near-interface Si dangling bond (back-bonds to 2 Si, 1 O) with its Si replaced by As, HfSiO4 on Si(001), 0.6 Å deep in Si, interface 2, bottom Si(001)/HfSiO4 interface by r2SCAN (remark: one site in one model; not checked against measurements) → passivation reaction energy (negative if exothermic) exchanging atoms with grey As and Si (Fermi level at mid-gap of Si) -0.02 eV
Si3≡Si• center with its central Si replaced by As near the interface between HfO2 and Si(001), depth 0.6 Å in the Si, upper (001) face against HfO2, interface 1 by HISS (remark: one site in one model; not checked against measurements) → passivation reaction energy (negative if exothermic) exchanging atoms with grey As and Si (Fermi level at mid-gap of Si) -1.47 eV